Computed values

r²SCAN+rVV10 predicts that NEt3 adsorbed on amorphous HfO2 with 6.7 OH per nm² (non-dissociative adsorption, θ = 0.84 nm⁻²) (remark: one small patch, and a learned potential made the glass) has a min. d(N–Hf), adsorbate N to surface Hf of 2.78 Å, a largest change in C-N bond length on adsorption of 0.027 Å and a largest change in C-H bond length on adsorption of -0.018 Å.
HSE06 ΔSCF on r²SCAN geometries gives substitutional antimony on the gallium site (Sb_Ga) in monoclinic Ga₂O₃ (charge +2, on the Ga site with 6 O at 1.94 to 2.07 Å, atom: Ga with 6 O at 1.90 to 2.18 Å, 3.1 Å from the defect) (remark: such values missed their lab check, which had only other elements) a Ga 2p core-level shift relative to the same site in the perfect crystal of 0.95 eV and a Ga 2p XPS chemical shift vs. the mean of all gallium sites in the defect-free crystal of 0.90 eV.
LAK on r²SCAN geometries predicts that an In atom (bonded to 5 O; 3.86 Å from the defect) at an O vacancy (charge 0; the missing O was bonded to 2 In and 1 Ga; nearest metals In at 1.7 Å, In at 1.8 Å, Ga at 2.2 Å, In at 3.6 Å and Zn at 3.8 Å) in a-InGaZnO (In:Ga:Zn = 10:1:1) (remark: such values missed their lab check, which had only other elements; a learned potential made the glass; it may ionize in a larger cell) has a QCC C_Q for In-115 of -117 MHz.
ωB97M-V//PBE0-D3(BJ) in PySCF predicts that the gas-phase reaction CH3N(CH3)CH2CHNCH3 → CH3N(CH3)CH2CHN + CH3 (remark: not checked against measurements) has a ΔH_r(T = 298 K) of 311.9 kJ/mol.
r²SCAN predicts that hydrogen interstitial defect in a-In-Zn-O, In/Zn = 1/1 (sample of 28 electron-trapping sites, Fermi energy at the conduction band edge) (remark: a learned potential made the glass) has a fraction of sites for which q = +1 is the stable charge state of 100 %.
HSE06 on r²SCAN+rVV10 geometries gives B-doped wurtzite Al₀.₆₇Sc₀.₃₃N with B on 16.7% of cation sites ((0001)-oriented film at -2% biaxial strain, single Al₂₄Sc₁₆B₈N₄₈ special quasirandom structure, lowest unconstrained polarization-switching path found for 48 formula units) a computed electronic band gap (at the transition state) of 3.4 eV.
PBEsol ΔSCF on r²SCAN+rVV10 geometries predicts that an F atom (bonded to Si; F-Si 1.62 Å) of intact adsorbed SiF4 on amorphous Si3N4 with 4.3 NH2 and 4.3 NH per nm² (coverage 0.86 per nm²) (remark: its lab check passed, but had no case like this; one small patch, and a learned potential made the glass; the surface is metastable, as it has a lower form; at best metastable, as a reacted form is lower) has a BE(F 1s) relative to E_vac of the surface prior to adsorption (single-line experimental calibration) of 690.09 eV.
scalar-relativistic LDA gives a single gas-phase pair of neutral Fe and Hg atoms (ΔE = E_pair − ΣE_atom, lowest electronic state identified) (remark: not checked against measurements) a two-body interaction energy at 2.4 Å separation of -0.540 eV and a two-body interaction energy at 2.6 Å separation of -0.627 eV.